Calculated properties

AlTaO₄ (aluminum tantalate) (Cm, #8), Cm configuration, 50% heteroatomic pairs | PET-MAD-S 1.6 (machine-learned potential) | energy per atom referenced to the Cmc21 atomic arrangement -5.636 meV per atom